Q: What does DFT (LDA) give for Mn3GeSn2 (space group P6/mmm) (no spin) (remark: doubtful: it includes the strain energy of another functional's geometry)?
A: The energy difference ΔE with respect to the ferromagnetically initialised state is 6.25 meV per Mn atom.

Task: estimate the PET-OMat-S (machine-learned potential) result for WFe₅ (space group P6̄2m, #189).
Answer: modulus of rigidity (Hill average) 78.00 GPa, Young's modulus E in the Hill approximation 189.8 GPa, stiffness matrix element C11 230.6 GPa, stiffness matrix element C12 101.4 GPa, stiffness matrix element C13 21.31 GPa and stiffness matrix element C33 259.1 GPa